Relaxed structures from a DFT study of these cases:
- an O vacancy with added N near the interface of amorphous HfO2 on amorphous SiO2 (model 2)
- an O vacancy near the interface of amorphous HfO2 on amorphous SiO2 (model 2)

They can include metastable forms and reference structures, such as a clean host or a free molecule. Learned potentials proposed many of the starting structures, and made any amorphous part.

A periodic cell (Hf40NO149Si35, charge +1, net moment 2 μB), relaxed in r2SCAN:
225
Lattice="11 0 0 0 11 0 0 0 24.807" pbc="T T T"
O 3.129 1.669 0.004
Hf 7.717 1.771 0.293
O 4.961 9.395 0.433
O 2.426 9.89 0.44
O 7.249 8.052 0.478
Hf 1.41 0.73 0.662
O 0.738 7.665 0.702
O 8.714 3.336 1.038
Hf 6.659 4.519 1.082
O 5.337 6.17 1.147
Hf 8.633 9.28 1.266
O 4.558 3.837 1.428
Hf 10.531 4.2 1.459
Hf 4.524 1.858 1.611
O 0.287 2.213 1.633
Hf 3.38 5.543 1.606
O 8.242 0.225 1.701
Hf 5.409 8.045 1.819
O 3.376 7.753 1.943
O 6.532 2.242 2.01
O 1.557 4.491 2.142
Hf 1.555 8.695 2.139
O 0.658 10.658 2.228
O 9.89 8.527 2.501
O 2.746 1.256 2.579
O 7.389 5.257 2.691
O 6.828 9.232 2.84
O 5.107 0.296 2.882
O 10.25 5.485 2.987
Hf 7.069 0.385 3.328
Hf 0.668 1.386 3.52
O 3.264 5.669 3.647
O 1.151 7.255 3.591
O 5.411 7.211 3.903
Hf 1.262 5.171 3.998
Hf 10.105 7.304 4.015
O 2.29 9.634 4.15
Hf 3.614 0.186 4.281
O 0.026 3.197 4.383
Hf 7.192 5.531 4.574
O 7.564 1.794 4.684
O 10.199 0.764 4.768
O 8.246 7.305 4.839
O 7.877 10.16 4.912
O 1.986 1.303 5.042
O 4.466 1.894 5.042
O 5.512 4.43 5.022
Hf 6.457 8.62 4.994
O 10.708 8.882 5.267
O 4.952 9.994 5.253
O 8.138 4.084 5.44
Hf 4.249 6.017 5.384
O 10.972 5.973 5.488
O 2.445 4.53 5.617
Hf 9.455 2.592 5.657
Hf 6.183 2.661 5.942
Hf 1.65 8.951 5.935
O 6.242 6.686 6.134
Hf 9.464 10.365 6.112
Hf 2.914 2.73 6.183
O 3.034 7.475 6.203
O 2.799 10.378 6.873
O 6.043 0.9 7.041
O 6.34 8.944 7.039
O 8.917 1.087 7.099
O 4.528 3.12 7.255
O 10.043 3.795 7.263
Hf 0.066 5.585 7.376
O 8.91 8.944 7.538
O 0.311 10.108 7.469
Hf 4.856 10.252 7.512
O 4.382 5.683 7.631
Hf 7.466 7.369 7.732
O 1.82 2.182 7.762
O 7.152 3.255 7.755
O 0.987 7.53 7.765
O 9.399 6.474 8.072
O 1.826 5.003 8.205
Hf 2.978 6.847 8.322
Hf 1.697 0.15 8.657
Hf 7.29 1.236 8.71
O 7.025 5.544 8.746
Hf 10.47 8.574 8.745
Hf 5.366 4.158 8.759
O 3.941 8.607 8.788
Hf 8.734 4.277 8.914
O 3.606 0.543 9.041
O 6.041 10.61 9.14
Hf 1.508 3.365 9.391
O 7.131 8.078 9.511
O 10.753 4.608 9.586
O 0.536 1.541 9.748
O 5.847 2.357 9.698
O 8.825 2.421 9.65
O 3.468 3.521 9.971
O 1.7 9.556 10.032
O 10.257 10.036 10.168
O 8.043 0.126 10.364
O 2.924 6.686 10.392
O 10.685 7.445 10.448
O 5.23 5.307 10.462
Hf 9.838 0.993 10.829
Hf 4.421 1.328 10.771
O 8.576 5.352 10.762
Hf 3.486 8.676 10.839
Hf 6.55 9.613 10.801
Hf 6.816 6.49 10.927
O 4.564 10.329 11.23
O 5.318 7.959 11.286
N 1.426 4.638 11.419
Hf 10.457 5.543 11.445
Hf 3.595 4.946 11.592
Hf 0.246 9.036 11.744
O 2.696 1.717 11.758
O 7.945 8.074 11.812
O 9.988 3.38 11.946
O 5.958 1.253 12.105
O 0.399 0.404 12.21
O 2.157 8.988 12.63
O 8.64 1.335 12.687
O 4.806 3.928 12.798
O 6.522 5.914 12.809
O 0.275 7.095 12.783
Si 1.657 1.208 12.894
O 7.213 10.132 12.88
O 9.79 9.436 13.03
Si 7.106 0.769 13.055
Si 8.959 2.93 13.092
O 7.495 3.547 13.076
O 2.657 5.892 13.171
Si 8.302 8.875 13.153
Si 6.195 4.479 13.434
O 1.19 2.472 13.8
O 0.234 4.937 13.781
Si 1.233 6.256 13.826
O 2.437 0.223 13.923
Si 2.36 9.639 14.146
O 9.695 2.997 14.534
O 7.954 8.129 14.516
O 6.895 1.097 14.601
Si 0.238 3.501 14.582
O 3.715 8.999 14.707
O 6.124 4.49 15.047
O 1.123 9.345 15.166
O 1.35 6.828 15.338
O 8.381 5.772 15.677
O 5.941 9.91 15.737
Si 8.518 7.394 15.844
Si 6.089 0.501 15.861
O 4.6 1.139 15.979
O 10.037 7.861 15.992
Si 4.643 8.983 16.022
O 0.74 3.868 16.056
Si 0.62 8.092 16.09
Si 7.192 4.782 16.22
O 5.155 7.491 16.307
O 7.74 3.401 16.842
O 2.647 2.475 17.057
O 7.63 7.815 17.135
O 6.925 0.914 17.176
Si 4.096 1.87 17.349
O 3.821 9.515 17.302
O 6.428 5.516 17.439
Si 1.366 3.359 17.452
Si 6.202 7.099 17.488
O 0.932 8.289 17.666
Si 6.853 2.424 17.779
O 5.286 2.894 17.765
O 0.168 2.577 18.233
O 1.897 4.524 18.46
O 3.967 0.815 18.565
Si 3.611 10.26 18.727
O 5.6 7.512 18.891
Si 0.834 9.091 19.095
O 2.087 10.087 19.166
O 10.543 10.067 19.23
O 7.429 2.372 19.258
O 9.59 4.318 19.541
Si 10.584 3.025 19.685
O 4.545 9.662 19.89
Si 2.052 4.416 20.085
O 8.156 10.919 20.134
Si 5.222 8.257 20.256
Si 8.148 1.505 20.4
O 9.734 1.88 20.419
O 0.826 8.117 20.388
Si 9.469 10.01 20.441
O 3.504 3.86 20.521
O 7.837 6.218 20.504
O 9.042 8.47 20.472
O 0.879 3.403 20.591
Si 9.058 5.19 20.805
O 1.852 5.838 20.774
O 4.277 7.298 21.137
O 6.553 8.529 21.106
Si 7.905 7.67 21.245
O 10.291 6.086 21.278
Si 0.712 6.821 21.35
O 5.949 4.124 21.6
O 7.364 1.903 21.753
Si 4.37 3.951 21.883
O 10.048 10.392 21.901
O 8.552 4.213 21.997
Si 7.194 3.41 22.347
O 4.216 2.476 22.604
O 3.923 5.275 22.728
Si 4.313 6.874 22.702
O 8.246 7.533 22.827
O 0.93 7.101 22.92
O 3.887 10.743 23.195
O 5.796 6.958 23.316
Si 9.993 10.832 23.449
O 3.487 8.071 23.468
Si 4.241 1.26 23.651
O 0.407 0.504 23.846
O 8.839 0.921 23.772
O 6.886 3.267 23.937
Si 7.251 7.019 23.993
Si 3.691 9.477 24.262
Si 0.966 6.481 24.429
O 9.659 9.606 24.469
O 7.681 5.63 24.621
O 5.537 1.209 24.67
O 10.878 5.287 24.695
O 2.422 5.849 24.751

A periodic cell (Hf40NO149Si35, charge +1), relaxed in r2SCAN:
225
Lattice="11 0 0 0 11 0 0 0 24.807" pbc="T T T"
O 3.15 1.676 0.006
Hf 7.736 1.784 0.282
O 7.25 8.064 0.477
O 4.981 9.419 0.458
O 2.446 9.902 0.452
Hf 1.431 0.743 0.671
O 0.773 7.663 0.683
O 8.737 3.345 1.033
Hf 6.689 4.52 1.109
O 5.373 6.177 1.178
Hf 8.643 9.293 1.252
O 4.588 3.839 1.428
Hf 10.558 4.202 1.45
Hf 4.551 1.859 1.61
O 0.31 2.22 1.646
Hf 3.414 5.545 1.606
O 8.268 0.239 1.694
Hf 5.43 8.058 1.836
O 3.398 7.754 1.937
O 6.561 2.254 2.007
O 1.59 4.493 2.137
Hf 1.579 8.703 2.122
O 0.678 10.668 2.234
O 9.928 8.538 2.459
O 2.778 1.253 2.577
O 7.41 5.232 2.734
O 6.863 9.247 2.842
O 5.148 0.314 2.896
O 10.28 5.493 2.965
Hf 7.11 0.406 3.333
Hf 0.695 1.387 3.533
O 3.306 5.665 3.645
O 1.186 7.262 3.583
O 5.422 7.245 3.925
Hf 1.296 5.175 3.987
Hf 10.137 7.324 3.977
O 2.33 9.637 4.126
Hf 3.648 0.188 4.29
O 0.07 3.2 4.407
Hf 7.271 5.527 4.618
O 7.601 1.829 4.69
O 10.246 0.771 4.817
O 8.284 7.329 4.8
O 7.925 10.184 4.91
O 2.029 1.313 5.028
O 4.499 1.914 5.04
Hf 6.512 8.633 4.993
O 5.578 4.449 5.057
O 10.734 8.894 5.244
O 5 10.003 5.26
Hf 4.291 6.04 5.375
O 10.975 5.977 5.447
O 8.27 4.122 5.492
O 2.465 4.55 5.614
Hf 9.525 2.589 5.714
Hf 6.204 2.65 5.944
Hf 1.678 8.957 5.904
Hf 9.494 10.36 6.147
Hf 2.942 2.748 6.179
O 6.31 6.704 6.154
O 3.047 7.475 6.185
O 2.845 10.393 6.815
O 6.434 8.986 7.034
O 6.057 0.927 7.057
O 8.922 1.082 7.129
O 4.542 3.143 7.267
Hf 0.085 5.622 7.322
O 10.194 3.733 7.367
O 0.35 10.148 7.432
Hf 4.892 10.249 7.508
O 4.403 5.704 7.618
O 9.027 8.897 7.59
O 1.857 2.124 7.715
O 0.992 7.533 7.739
O 7.184 3.305 7.755
Hf 7.52 7.404 7.759
O 9.351 6.326 8.019
O 1.813 5.02 8.192
Hf 2.97 6.837 8.316
Hf 1.748 0.195 8.575
Hf 7.272 1.283 8.747
Hf 5.433 4.214 8.716
O 3.942 8.626 8.74
O 7.031 5.574 8.813
Hf 10.609 8.662 8.832
Hf 8.749 4.337 8.92
O 3.65 0.481 9.045
O 6.083 10.606 9.129
Hf 1.279 3.355 9.316
O 7.132 8.081 9.531
O 0.468 1.464 9.686
O 5.777 2.409 9.676
O 8.817 2.471 9.673
O 10.733 4.688 9.686
O 1.593 9.507 9.915
O 3.222 3.33 10.162
O 10.168 10.024 10.267
O 8.01 0.185 10.401
O 5.153 5.257 10.431
O 2.875 6.765 10.372
O 10.671 7.447 10.474
Hf 9.818 1 10.85
Hf 4.4 1.309 10.809
O 8.574 5.441 10.838
Hf 3.433 8.734 10.768
Hf 6.546 9.612 10.81
Hf 6.721 6.497 10.935
N 2.077 3.858 11.128
O 5.251 7.939 11.233
O 4.613 10.303 11.235
Hf 10.413 5.531 11.467
Hf 3.551 5.113 11.717
O 2.743 1.343 11.848
Hf 0.172 9.044 11.828
O 9.957 3.416 11.945
O 7.859 8.066 11.86
O 5.959 1.289 12.11
O 0.335 0.342 12.245
O 2.118 9.036 12.606
O 8.624 1.368 12.72
O 4.733 3.907 12.819
O 6.386 5.913 12.804
O 0.221 7.097 12.826
O 7.184 10.149 12.896
Si 1.621 1.094 12.955
Si 7.09 0.787 13.069
Si 8.922 2.971 13.094
O 7.46 3.59 13.07
O 9.723 9.389 13.118
O 2.674 6.099 13.223
Si 8.222 8.859 13.204
Si 6.115 4.464 13.439
O 0.363 4.871 13.607
O 1.152 2.397 13.786
Si 1.217 6.275 13.846
O 2.299 0.165 14.101
Si 2.312 9.574 14.174
O 9.685 3.086 14.518
Si 0.259 3.493 14.517
O 6.869 1.096 14.617
O 7.856 8.115 14.563
O 3.676 8.931 14.704
O 6.073 4.474 15.054
O 1.069 9.201 15.154
O 1.206 6.701 15.406
O 8.321 5.76 15.698
O 5.898 9.887 15.716
Si 6.049 0.477 15.858
Si 8.438 7.381 15.886
O 4.561 1.115 15.963
O 0.761 3.901 15.982
O 9.949 7.859 16.048
Si 4.609 8.95 16.016
Si 0.54 8.011 16.129
Si 7.138 4.756 16.228
O 5.111 7.459 16.323
O 7.694 3.37 16.833
O 2.605 2.454 17.019
O 6.872 0.882 17.186
O 7.56 7.788 17.186
Si 4.051 1.85 17.325
O 3.79 9.499 17.29
Si 1.348 3.38 17.394
O 6.372 5.476 17.456
Si 6.136 7.056 17.518
O 5.239 2.874 17.748
O 0.888 8.238 17.691
Si 6.803 2.399 17.775
O 0.12 2.63 18.16
O 1.909 4.522 18.412
O 3.919 0.804 18.548
Si 3.582 10.246 18.713
O 5.519 7.457 18.918
Si 0.805 9.074 19.1
O 2.061 10.064 19.154
O 10.521 10.059 19.221
O 7.375 2.362 19.256
O 9.568 4.345 19.521
Si 10.559 3.046 19.63
O 4.527 9.659 19.873
Si 2.049 4.41 20.04
O 8.142 10.923 20.142
Si 5.184 8.251 20.266
Si 8.13 1.512 20.387
O 9.713 1.895 20.36
O 0.806 8.122 20.406
Si 9.46 10.021 20.444
O 0.868 3.397 20.529
O 3.494 3.854 20.505
O 7.829 6.23 20.5
O 9.03 8.483 20.496
O 1.837 5.833 20.722
Si 9.049 5.202 20.799
O 6.527 8.523 21.097
O 4.236 7.322 21.173
Si 7.885 7.677 21.248
O 10.286 6.083 21.288
Si 0.714 6.807 21.34
O 5.941 4.125 21.594
O 7.369 1.911 21.754
Si 4.36 3.947 21.868
O 10.064 10.424 21.889
O 8.545 4.222 21.987
Si 7.19 3.419 22.343
O 4.216 2.471 22.592
O 3.906 5.268 22.714
Si 4.302 6.867 22.727
O 8.227 7.535 22.829
O 0.972 7.074 22.905
O 3.907 10.742 23.203
O 5.792 6.922 23.33
Si 10.012 10.848 23.441
O 3.504 8.069 23.513
Si 4.256 1.264 23.648
O 8.868 0.946 23.766
O 0.429 0.504 23.854
O 6.896 3.284 23.937
Si 7.249 7.014 24.005
Si 3.714 9.486 24.281
Si 1.003 6.472 24.42
O 9.659 9.617 24.448
O 5.557 1.218 24.663
O 10.914 5.279 24.683
O 7.709 5.641 24.65
O 2.458 5.843 24.75

A periodic cell (Hf40NO149Si35, charge +3), relaxed in r2SCAN:
225
Lattice="11 0 0 0 11 0 0 0 24.807" pbc="T T T"
Hf 7.769 1.748 0.17
O 2.418 9.899 0.336
O 7.335 8.229 0.432
O 4.974 9.504 0.462
Hf 1.486 0.81 0.637
O 8.95 3.184 0.813
O 0.851 7.503 0.767
Hf 8.884 9.482 0.809
Hf 6.705 4.523 1.062
O 5.441 6.184 1.217
O 4.57 3.853 1.402
Hf 10.608 4.21 1.356
Hf 4.64 1.879 1.462
Hf 3.448 5.559 1.586
O 8.254 0.211 1.73
O 0.412 2.252 1.673
O 6.635 2.395 1.728
Hf 5.462 8.109 1.778
O 3.453 7.797 1.909
Hf 1.651 8.742 2.02
O 1.608 4.542 2.108
O 0.676 10.676 2.162
O 9.747 8.639 2.341
O 2.875 1.198 2.434
O 7.487 4.983 2.766
O 10.326 5.578 2.849
O 5.295 0.513 2.896
O 6.562 9.245 3.044
Hf 7.206 0.231 3.404
Hf 0.617 1.337 3.512
O 3.232 5.78 3.614
O 1.153 7.428 3.681
Hf 10.034 7.398 3.81
Hf 1.257 5.244 3.929
O 5.46 7.047 3.982
O 2.413 9.654 3.957
Hf 3.707 0.236 4.139
O 10.971 3.144 4.383
Hf 7.224 5.489 4.586
O 7.555 1.781 4.682
O 8.216 7.287 4.679
O 10.155 0.697 4.8
O 2.031 1.249 4.914
Hf 6.412 8.555 5.037
O 7.865 10.066 5.014
O 4.466 1.895 5.053
O 5.524 4.383 5.065
Hf 4.239 5.938 5.348
O 10.661 8.891 5.252
O 4.888 9.975 5.29
O 10.866 5.977 5.359
O 2.462 4.47 5.466
Hf 9.434 2.533 5.648
O 8.157 4.058 5.572
Hf 1.675 8.797 5.567
Hf 6.174 2.622 5.949
Hf 2.89 2.698 6.113
O 2.911 7.321 6.147
O 6.31 6.638 6.242
Hf 9.45 10.311 6.223
O 2.652 10.151 6.84
O 5.997 0.887 7.059
O 8.815 1.08 7.12
O 6.29 8.948 7.102
Hf 10.892 5.684 7.231
O 4.426 3.058 7.293
O 10.207 3.62 7.38
Hf 4.772 10.214 7.493
O 1.708 1.966 7.571
O 4.292 5.621 7.641
O 0.078 10.201 7.589
O 8.886 8.803 7.694
O 7.07 3.31 7.838
O 0.8 7.45 7.782
O 9.074 6.152 7.914
Hf 7.332 7.373 7.85
O 1.623 4.871 7.996
Hf 2.792 6.723 8.266
Hf 1.673 0.049 8.524
Hf 7.214 1.288 8.712
Hf 5.313 4.157 8.726
Hf 0.671 3.181 8.809
O 3.85 8.472 8.757
Hf 10.524 8.671 8.899
O 3.581 0.356 8.993
O 6.849 5.574 8.974
Hf 8.601 4.398 9.06
O 5.977 10.649 9.185
O 8.831 2.447 9.643
O 10.592 4.757 9.63
O 0.411 1.367 9.665
O 5.619 2.315 9.689
O 6.758 8.027 9.659
O 1.482 9.442 9.914
O 2.56 6.677 10.288
O 7.967 0.192 10.372
O 2.013 3.833 10.423
O 10.054 9.984 10.385
O 4.966 4.953 10.524
O 10.54 7.435 10.54
Hf 4.463 1.002 10.743
Hf 3.322 8.546 10.733
Hf 6.656 9.684 10.828
Hf 9.793 0.975 10.872
O 8.489 5.411 10.925
Hf 6.606 6.389 10.985
N 1.87 4.737 11.257
O 4.676 9.999 11.251
Hf 10.5 5.531 11.502
O 4.758 7.355 11.551
O 2.764 1.422 11.654
O 9.965 3.367 11.922
O 7.628 8.007 11.928
Hf 0.145 9.021 11.886
O 5.969 1.116 12.094
O 0.368 0.32 12.219
Hf 3.937 5.524 12.22
O 2.132 9.016 12.584
O 8.62 1.328 12.723
Si 1.687 1.108 12.832
O 0.235 7.089 12.85
O 6.153 5.782 12.873
O 7.2 10.113 12.97
Si 7.098 0.745 13.129
Si 8.949 2.932 13.096
O 7.471 3.547 13.065
O 9.65 9.266 13.131
O 4.661 3.882 13.181
Si 8.145 8.764 13.268
O 1.223 2.45 13.607
Si 6.147 4.337 13.629
O 0.329 4.88 13.628
O 2.652 6.215 13.559
O 2.412 0.19 13.952
Si 1.124 6.298 13.986
Si 2.389 9.596 14.133
O 9.747 3.014 14.501
Si 0.319 3.453 14.472
O 6.88 1.152 14.645
O 7.809 7.981 14.605
O 3.755 9.016 14.72
O 1.139 9.228 15.106
O 6.355 4.445 15.204
O 0.945 6.717 15.524
O 5.966 9.95 15.778
Si 6.112 0.542 15.94
O 0.892 3.835 15.907
O 8.525 5.835 15.935
O 4.629 1.178 16.043
Si 8.482 7.474 16.004
O 9.901 8.199 16.105
Si 4.661 9.019 16.059
Si 0.504 8.152 16.164
Si 7.34 4.812 16.43
O 5.143 7.514 16.35
O 2.674 2.468 17.127
O 7.86 3.447 17.102
O 6.971 0.968 17.237
O 7.562 7.895 17.26
O 3.852 9.57 17.338
Si 4.137 1.908 17.418
Si 1.412 3.421 17.386
O 6.443 5.556 17.541
Si 6.152 7.128 17.567
O 0.945 8.35 17.696
O 5.324 2.946 17.81
Si 6.875 2.448 17.919
O 0.145 2.726 18.129
O 1.945 4.616 18.358
O 4.063 0.852 18.634
Si 3.64 10.311 18.769
O 5.521 7.534 18.951
Si 0.865 9.178 19.107
O 2.093 10.203 19.148
O 10.547 10.119 19.191
O 7.319 2.351 19.449
O 9.588 4.408 19.535
Si 10.611 3.133 19.61
Si 2.114 4.502 19.986
O 4.507 9.681 19.967
O 8.203 10.971 20.248
O 9.794 1.954 20.33
Si 5.221 8.294 20.322
O 3.563 3.926 20.421
O 0.892 8.229 20.418
Si 9.54 10.081 20.449
Si 8.232 1.554 20.496
O 0.929 3.497 20.487
O 7.886 6.318 20.512
O 9.108 8.553 20.564
O 1.923 5.923 20.682
Si 9.117 5.3 20.804
O 6.575 8.587 21.137
O 4.335 7.302 21.218
O 10.372 6.173 21.258
Si 0.803 6.888 21.323
Si 7.939 7.752 21.278
O 6.03 4.063 21.519
Si 4.436 3.927 21.779
O 10.244 10.537 21.837
O 7.658 1.962 21.97
O 8.61 4.364 22.03
O 4.253 2.427 22.441
Si 7.286 3.514 22.366
O 4.026 5.216 22.697
Si 4.408 6.816 22.753
O 1.069 7.114 22.901
O 8.3 7.594 22.86
O 3.932 10.707 23.113
O 5.897 6.85 23.384
Si 10.203 10.738 23.417
Si 4.29 1.24 23.515
O 3.618 8.025 23.547
O 0.331 0.794 23.878
O 6.934 3.4 23.949
O 8.732 0.201 24.034
Si 7.351 7.051 24.051
Si 3.744 9.491 24.223
O 10.332 9.379 24.311
Si 1.096 6.428 24.375
O 5.611 1.218 24.501
O 0.027 5.209 24.564
O 3.203 1.67 24.693
O 2.566 5.819 24.692
O 7.864 5.745 24.792

A periodic cell (Hf40NO149Si35, charge +4, net moment 1 μB), relaxed in r2SCAN:
225
Lattice="11 0 0 0 11 0 0 0 24.807" pbc="T T T"
O 7.891 5.759 0.024
Hf 7.769 1.754 0.107
O 2.412 9.899 0.309
O 7.319 8.239 0.434
O 4.964 9.533 0.455
Hf 1.499 0.823 0.623
O 8.966 3.17 0.771
O 0.844 7.497 0.759
Hf 8.891 9.49 0.753
Hf 6.705 4.523 1.055
O 5.443 6.186 1.231
Hf 10.6 4.216 1.324
Hf 4.659 1.88 1.426
O 4.567 3.852 1.398
Hf 3.448 5.561 1.578
O 8.23 0.196 1.689
O 0.42 2.262 1.667
O 6.648 2.399 1.68
Hf 5.457 8.126 1.747
O 3.452 7.799 1.894
Hf 1.655 8.75 1.983
O 1.599 4.55 2.099
O 0.685 10.685 2.155
O 9.716 8.664 2.324
O 2.895 1.2 2.408
O 7.485 4.946 2.778
O 10.318 5.595 2.825
O 5.311 0.548 2.899
O 6.505 9.247 3.065
Hf 7.213 0.215 3.381
Hf 0.593 1.339 3.491
O 3.209 5.796 3.612
O 1.135 7.448 3.672
Hf 10.011 7.409 3.775
Hf 1.236 5.252 3.908
O 2.438 9.654 3.925
O 5.457 7.018 4.009
Hf 3.703 0.257 4.108
O 10.924 3.145 4.371
Hf 7.185 5.503 4.571
O 7.524 1.779 4.664
O 8.198 7.287 4.666
O 10.113 0.689 4.762
O 2.018 1.255 4.888
Hf 6.384 8.558 5.048
O 7.843 10.056 5.02
O 4.449 1.891 5.075
O 5.484 4.38 5.074
Hf 4.206 5.926 5.341
O 10.838 5.991 5.339
O 10.659 8.905 5.255
O 4.858 9.982 5.309
O 2.435 4.459 5.456
Hf 1.674 8.788 5.508
Hf 9.372 2.526 5.588
O 8.078 4.045 5.584
Hf 6.155 2.635 5.946
Hf 2.866 2.692 6.117
O 2.868 7.298 6.153
Hf 9.44 10.315 6.206
O 6.295 6.641 6.275
O 2.61 10.116 6.853
O 5.993 0.892 7.068
O 8.797 1.097 7.095
O 6.26 8.96 7.124
Hf 10.856 5.715 7.204
O 4.398 3.05 7.321
O 10.112 3.651 7.362
O 1.629 1.944 7.536
Hf 4.754 10.24 7.477
O 0.018 10.228 7.633
O 4.247 5.601 7.676
O 8.857 8.795 7.693
O 0.752 7.445 7.812
O 7.044 3.328 7.866
O 9.046 6.142 7.948
Hf 7.296 7.388 7.866
O 1.536 4.827 7.991
Hf 2.756 6.727 8.253
Hf 1.651 0.023 8.534
Hf 7.22 1.288 8.703
Hf 0.531 3.139 8.716
Hf 5.28 4.15 8.758
O 3.809 8.42 8.793
O 3.566 0.38 8.943
Hf 10.48 8.686 8.912
Hf 8.558 4.394 9.029
O 6.811 5.583 9.012
O 5.95 10.677 9.217
O 8.877 2.452 9.587
O 0.431 1.376 9.691
O 5.622 2.315 9.709
O 10.584 4.714 9.716
O 6.72 8.046 9.684
O 1.482 9.415 9.938
O 7.991 0.204 10.348
O 2.501 6.591 10.287
O 2.171 3.808 10.353
O 10.063 9.993 10.415
O 10.448 7.427 10.548
O 4.947 4.921 10.601
Hf 4.474 0.95 10.693
Hf 3.299 8.479 10.772
Hf 9.802 1.017 10.893
Hf 6.66 9.715 10.859
O 8.433 5.382 10.964
Hf 6.577 6.416 10.991
N 2.11 4.666 11.142
O 4.644 9.938 11.227
Hf 10.345 5.584 11.491
O 2.792 1.429 11.616
O 4.752 7.31 11.622
O 9.975 3.19 11.907
O 7.633 7.991 11.933
Hf 0.142 9.049 11.909
O 6.008 0.993 12.033
O 0.4 0.311 12.235
Hf 4.106 5.475 12.394
O 2.142 8.985 12.602
Si 1.733 1.105 12.814
O 8.612 1.24 12.777
O 0.235 7.085 12.814
O 6.2 5.755 12.925
O 7.177 10.054 13.029
Si 9.002 2.825 13.139
O 7.569 3.537 13.109
O 9.643 9.251 13.149
Si 7.08 0.687 13.155
O 4.788 3.825 13.318
Si 8.148 8.721 13.296
O 2.622 6.093 13.531
O 1.307 2.475 13.566
O 0.269 4.865 13.573
Si 6.277 4.313 13.72
O 2.48 0.184 13.915
Si 1.096 6.272 13.95
Si 2.417 9.595 14.141
Si 0.371 3.441 14.445
O 9.828 2.923 14.522
O 6.801 1.175 14.631
O 7.845 7.887 14.608
O 3.762 8.982 14.743
O 1.154 9.268 15.105
O 6.495 4.485 15.275
O 0.943 6.744 15.472
O 5.967 9.954 15.773
O 0.972 3.88 15.851
Si 6.08 0.548 15.952
Si 8.532 7.477 16.04
O 4.594 1.167 16.066
O 8.638 5.84 16.055
Si 0.525 8.175 16.15
O 9.924 8.251 16.096
Si 4.675 9.01 16.085
O 5.175 7.509 16.373
Si 7.439 4.83 16.54
O 6.963 0.982 17.226
O 2.656 2.469 17.161
O 7.9 3.441 17.197
O 7.593 7.932 17.265
Si 4.123 1.917 17.44
Si 1.42 3.47 17.363
O 3.881 9.57 17.364
O 6.509 5.587 17.612
Si 6.194 7.156 17.596
O 0.973 8.346 17.681
O 5.32 2.96 17.796
Si 6.861 2.443 17.948
O 0.107 2.82 18.064
O 1.961 4.663 18.328
O 4.076 0.862 18.658
Si 3.645 10.322 18.79
O 5.568 7.603 18.966
Si 0.873 9.184 19.09
O 2.089 10.223 19.13
O 10.543 10.109 19.166
O 7.249 2.316 19.489
O 9.555 4.457 19.523
Si 10.585 3.186 19.562
Si 2.114 4.527 19.958
O 4.486 9.696 20.007
O 9.777 1.992 20.268
Si 5.238 8.326 20.349
O 8.221 10.982 20.277
O 0.913 3.528 20.432
O 3.557 3.934 20.395
O 0.904 8.242 20.406
Si 9.567 10.1 20.449
Si 8.232 1.566 20.507
O 7.88 6.366 20.532
O 9.129 8.58 20.612
O 1.933 5.939 20.674
Si 9.11 5.341 20.805
O 4.37 7.292 21.216
O 6.58 8.632 21.183
O 10.38 6.192 21.256
Si 0.814 6.904 21.312
Si 7.944 7.792 21.31
O 6.027 4.064 21.496
Si 4.432 3.927 21.752
O 10.304 10.582 21.813
O 7.697 1.991 21.998
O 8.603 4.406 22.032
O 4.249 2.423 22.405
Si 7.285 3.546 22.357
O 4.024 5.207 22.684
Si 4.425 6.8 22.747
O 1.086 7.13 22.892
O 8.309 7.614 22.893
O 3.93 10.705 23.087
O 5.913 6.809 23.394
Si 10.238 10.764 23.395
Si 4.292 1.24 23.479
O 3.647 8.019 23.544
O 0.339 0.838 23.872
O 6.92 3.437 23.939
O 8.75 0.193 24.004
Si 7.358 7.045 24.066
Si 3.745 9.495 24.199
O 10.378 9.406 24.292
Si 1.103 6.431 24.357
O 5.621 1.223 24.456
O 0.039 5.207 24.538
O 3.214 1.669 24.668
O 2.573 5.825 24.686
